First-principles data

- Er10Ru10C19 [Cm]: r²SCAN average volume of erbium atoms by Bader partitioning 13.4 Å³, average volume of ruthenium atoms by Bader partitioning 16.1 Å³, average volume of carbon atoms by Bader partitioning 10.1 Å³
- Ta3Sb2S6 [P63/mcm]: r²SCAN cell volume per atom 22 Å^3/atom